First-principles data

crystal  symmetry  functional  field gradient Vzz (Pt) [×10²¹ V/m²]  field gradient's asymmetry (Pt)
Pt2ZnAl2  P-3m1, no. 164  r²SCAN  -7.45  0.00